DFT results

* orthorhombic La<sub>4</sub>PN<sub>2</sub> (Cmcm): r²SCAN asymmetry parameter of the electric field gradient at P 0.29, asymmetry parameter of the electric field gradient at N 0.07
* orthorhombic Mo<sub>3</sub>Rh<sub>2</sub>Ir<sub>3</sub> (Immm): r²SCAN asymmetry parameter of the electric field gradient at Rh 0.02
* tetragonal La<sub>2</sub>PtCu<sub>4</sub>Ga<sub>3</sub> (P-4m2): r²SCAN asymmetry parameter of the electric field gradient at La 0.00, V<sub>zz</sub> at the Pt nucleus 13.4 ×10²¹ V/m², asymmetry parameter of the electric field gradient at Pt 0.00
* tetragonal CrPd<sub>2</sub>Pt (I-4m2): r²SCAN asymmetry parameter of the electric field gradient at Cr 0.28, V<sub>zz</sub> at the Pt nucleus 0.91 ×10²¹ V/m², asymmetry parameter of the electric field gradient at Pt 0.27